Crystal; Space group; System; Functional; Remark; Result
Sr2MgSb2; Cmc21; electrons; HSE06 + SOC; -; "peak τ-scaled power factor σS²/τ at 600 K under the constraint abs(S) ≥ 100 μV K⁻¹ 9.5 ×10¹⁰ W/(m K² s); peak τ-scaled power factor σS²/τ at 900 K under the constraint abs(S) ≥ 100 μV K⁻¹ 19 ×10¹⁰ W/(m K² s)"
monoclinic barium strontium bismuth oxide BaSrBi₂O₆; P2₁; electrons; r²SCAN + SOC; The undoped crystal's own electrons and holes change the coefficient by 10 μV/K or more up to 10¹⁸ per cm³ at 600 K and up to 10¹⁹ at 900 K, and the second set's often at heavier doping and lower temperature too. Those values hang on the gap, and on giving electrons and holes the same relaxation time. r2SCAN usually makes a gap too narrow. HSE06 gives these bands a gap of 1.00 eV; "peak τ-scaled power factor σS²/τ at room temperature under the constraint abs(S) ≥ 100 μV K⁻¹ 3.7 ×10¹⁰ W/(m K² s); peak τ-scaled power factor σS²/τ at 600 K under the constraint abs(S) ≥ 100 μV K⁻¹ 20 ×10¹⁰ W/(m K² s)"
tetragonal Ca₄Sb₂Te; I4̄2d; holes; r²SCAN + SOC; -; peak τ-scaled power factor σS²/τ at room temperature under the constraint abs(S) ≥ 100 μV K⁻¹ 3.5 ×10¹⁰ W/(m K² s)
Na2PtO2; Immm; electrons; r²SCAN + SOC; -; "maximum power factor per unit relaxation time (PF/τ) at room temperature 25 ×10¹⁰ W/(m K² s); maximum power factor per unit relaxation time (PF/τ) at 600 K 64 ×10¹⁰ W/(m K² s); maximum power factor per unit relaxation time (PF/τ) at 900 K 90 ×10¹⁰ W/(m K² s)"
half-Heusler SnNiZr; -; electrons; r²SCAN + SOC; The undoped crystal's own electrons and holes change the coefficient by 10 μV/K or more up to 10¹⁸ per cm³ at 600 K and up to 10¹⁹ at 900 K, and the second set's often at heavier doping and lower temperature too. Those values hang on the gap, and on giving electrons and holes the same relaxation time. HSE06 gives these bands a gap of 0.58 eV; "maximum power factor per unit relaxation time (PF/τ) at room temperature 15 ×10¹⁰ W/(m K² s); maximum power factor per unit relaxation time (PF/τ) at 600 K 41 ×10¹⁰ W/(m K² s); maximum power factor per unit relaxation time (PF/τ) at 900 K 71 ×10¹⁰ W/(m K² s)"
rhombohedral La₂OSeF₂; R3̄m; holes; HSE06 + SOC; -; "maximum power factor per unit relaxation time (PF/τ) at room temperature 4.9 ×10¹⁰ W/(m K² s); maximum power factor per unit relaxation time (PF/τ) at 600 K 12 ×10¹⁰ W/(m K² s); maximum power factor per unit relaxation time (PF/τ) at 900 K 23 ×10¹⁰ W/(m K² s)"
orthorhombic SnAg₂SiTe₄; Fmm2; electrons; r²SCAN + SOC; The undoped crystal's own electrons and holes change the coefficient by 10 μV/K or more up to 10¹⁸ per cm³ at 600 K and up to 10¹⁹ at 900 K, and the second set's often at heavier doping and lower temperature too. Those values hang on the gap, and on giving electrons and holes the same relaxation time. r2SCAN usually makes a gap too narrow. HSE06 gives these bands a gap of 0.70 eV; "maximum power factor per unit relaxation time (PF/τ) at room temperature 27 ×10¹⁰ W/(m K² s); maximum power factor per unit relaxation time (PF/τ) at 600 K 65 ×10¹⁰ W/(m K² s); maximum power factor per unit relaxation time (PF/τ) at 900 K 90 ×10¹⁰ W/(m K² s)"
trigonal barium vanadium oxide BaV₂O₆; P3̄1m; holes; r²SCAN + SOC; -; peak τ-scaled power factor σS²/τ at room temperature under the constraint abs(S) ≥ 100 μV K⁻¹ 4.4 ×10¹⁰ W/(m K² s)
orthorhombic InAsS₃; Cmc2₁; electrons; HSE06 + SOC; -; "maximum power factor per unit relaxation time (PF/τ) at room temperature 6.1 ×10¹⁰ W/(m K² s); maximum power factor per unit relaxation time (PF/τ) at 600 K 21 ×10¹⁰ W/(m K² s); maximum power factor per unit relaxation time (PF/τ) at 900 K 43 ×10¹⁰ W/(m K² s)"
I-Cu2WS4; I-42m; holes; HSE06 + SOC; -; "maximum power factor per unit relaxation time (PF/τ) at room temperature 14 ×10¹⁰ W/(m K² s); maximum power factor per unit relaxation time (PF/τ) at 600 K 36 ×10¹⁰ W/(m K² s); maximum power factor per unit relaxation time (PF/τ) at 900 K 53 ×10¹⁰ W/(m K² s)"
tetragonal NdOBr; P4/nmm; holes; r²SCAN + SOC; -; "maximum power factor per unit relaxation time (PF/τ) at room temperature 10 ×10¹⁰ W/(m K² s); maximum power factor per unit relaxation time (PF/τ) at 600 K 23 ×10¹⁰ W/(m K² s); maximum power factor per unit relaxation time (PF/τ) at 900 K 34 ×10¹⁰ W/(m K² s)"
trigonal RbScS₂O₈; P3̄m1; holes; HSE06 + SOC; -; "maximum power factor per unit relaxation time (PF/τ) at room temperature 24 ×10¹⁰ W/(m K² s); maximum power factor per unit relaxation time (PF/τ) at 600 K 26 ×10¹⁰ W/(m K² s); maximum power factor per unit relaxation time (PF/τ) at 900 K 25 ×10¹⁰ W/(m K² s)"
orthorhombic PdS₂; -; electrons; HSE06 + SOC; -; peak τ-scaled power factor σS²/τ at room temperature under the constraint abs(S) ≥ 100 μV K⁻¹ 14 ×10¹⁰ W/(m K² s)
tetragonal CuLaOTe; P4/nmm; electrons; HSE06 + SOC; -; "maximum power factor per unit relaxation time (PF/τ) at room temperature 23 ×10¹⁰ W/(m K² s); maximum power factor per unit relaxation time (PF/τ) at 600 K 55 ×10¹⁰ W/(m K² s); maximum power factor per unit relaxation time (PF/τ) at 900 K 80 ×10¹⁰ W/(m K² s)"
Al2SnS4; Cccm; holes; r²SCAN + SOC; -; peak τ-scaled power factor σS²/τ at room temperature under the constraint abs(S) ≥ 100 μV K⁻¹ 7.3 ×10¹⁰ W/(m K² s)
CsCdAuS2; Cmme; electrons; HSE06 + SOC; -; "maximum power factor per unit relaxation time (PF/τ) at room temperature 7.1 ×10¹⁰ W/(m K² s); maximum power factor per unit relaxation time (PF/τ) at 600 K 20 ×10¹⁰ W/(m K² s); maximum power factor per unit relaxation time (PF/τ) at 900 K 35 ×10¹⁰ W/(m K² s)"